First-principles data

Bi1 O5 V1 in C2/c, #15 by LDA+U => calculated band gap 1.07 eV
N2 Nb1 Ti1 in Pmc21, #26 by PBEsol => bulk modulus 301 GPa